Formula	Space group	Theory	Result
RuIrNi3Al5	#8	SevenNet-0 (machine-learned potential)	GH 37.08 GPa; VRH-averaged elastic modulus E 100.2 GPa; VRH Poisson's ratio 0.351; longitudinal sound velocity vl (polycrystalline) 4.749 km/s; polycrystalline shear wave velocity 2.272 km/s; θD from elastic constants 315.9 K
Ba2NbIrO6	#225	SevenNet-l3i5 (machine-learned potential)	GH 68.48 GPa; VRH-averaged elastic modulus E 179.6 GPa; elastic modulus C11 281.1 GPa; elastic modulus C12 97.40 GPa; elastic modulus C44 56.18 GPa; VRH Poisson's ratio 0.311
LuFeNO	#123	HSE06	GH 101.3 GPa; VRH-averaged elastic modulus E 254.1 GPa; elastic modulus C11 278.3 GPa; elastic modulus C12 75.55 GPa; elastic modulus C13 110.1 GPa; elastic modulus C33 462.0 GPa
ordered AgAl0.5In0.5STe	#5	PET-MAD-S 1.6 (machine-learned potential)	GH 9.68 GPa; VRH-averaged elastic modulus E 27.18 GPa; VRH Poisson's ratio 0.404; longitudinal sound velocity vl (polycrystalline) 3.405 km/s; polycrystalline shear wave velocity 1.369 km/s; θD from elastic constants 153.5 K
Mg2TaN3	#12	SevenNet-0 (machine-learned potential)	GH 81.00 GPa; VRH-averaged elastic modulus E 211.2 GPa; VRH Poisson's ratio 0.304; longitudinal sound velocity vl (polycrystalline) 6.402 km/s; polycrystalline shear wave velocity 3.400 km/s; θD from elastic constants 512.9 K
Li2BeSiTe4	#40	SevenNet-0 (machine-learned potential)	GH 8.39 GPa; VRH-averaged elastic modulus E 22.84 GPa; max. Γ phonon freq. (computed cell) 434.9 cm⁻¹; energy relative to the I-4 ordering 66.92 meV/atom; VRH Poisson's ratio 0.362; longitudinal sound velocity vl (polycrystalline) 3.030 km/s
BeSnPAs	#9	PET-OMAD-S (machine-learned potential)	GH 40.77 GPa; VRH-averaged elastic modulus E 101.9 GPa; VRH Poisson's ratio 0.250; longitudinal sound velocity vl (polycrystalline) 5.105 km/s; polycrystalline shear wave velocity 2.946 km/s; θD from elastic constants 355.0 K
LuScO3	R3c	PBEsol	GH 78.31 GPa; VRH-averaged elastic modulus E 203.3 GPa; elastic modulus C11 308.4 GPa; elastic modulus C12 151.3 GPa; elastic modulus C13 105.6 GPa; elastic modulus C33 213.2 GPa
Ge4RuCo4Ni	#123	PET-OMat-S (machine-learned potential)	GH 28.16 GPa; VRH-averaged elastic modulus E 79.89 GPa; elastic modulus C11 214.3 GPa; elastic modulus C12 155.9 GPa; elastic modulus C13 123.0 GPa; elastic modulus C33 239.7 GPa
LuNbS4	C2/c	SevenNet-0 (machine-learned potential)	GH 20.22 GPa; VRH-averaged elastic modulus E 53.72 GPa; VRH Poisson's ratio 0.329; longitudinal sound velocity vl (polycrystalline) 3.926 km/s; polycrystalline shear wave velocity 1.984 km/s; θD from elastic constants 238.7 K
NbMo4PtAl2	Pm	PET-OMAD-S (machine-learned potential)	GH 92.75 GPa; VRH-averaged elastic modulus E 242.6 GPa; VRH Poisson's ratio 0.308; longitudinal sound velocity vl (polycrystalline) 5.824 km/s; polycrystalline shear wave velocity 3.068 km/s; θD from elastic constants 411.5 K
GdInS2	R-3m	MACE-MPA-0 (machine-learned potential)	GH 19.45 GPa; VRH-averaged elastic modulus E 48.80 GPa; elastic modulus C11 71.80 GPa; elastic modulus C12 16.26 GPa; elastic modulus C13 16.05 GPa; elastic modulus C33 58.85 GPa